| Compound | Space group | Functional | Shear modulus (Hill average) [GPa] | Young's modulus (Hill average) [GPa] | Poisson's ratio (Hill average) | Longitudinal speed of sound in a polycrystal [km/s] | Transverse speed of sound in a polycrystal [km/s] | Elastic Debye temperature [K] |
|---|---|---|---|---|---|---|---|---|
| monoclinic Au$_{2}$SnBi$_{2}$ | P2$_{1}$/m | MACE-MPA-0 (machine-learned potential) | 7.88 | 22.40 | 0.421 | 2.264 | 0.836 | 93.71 |
| monoclinic Ba$_{2}$ZnSn | P2$_{1}$/m | GGA-PBEsol | 12.31 | 31.39 | 0.275 | 2.737 | 1.526 | 153.2 |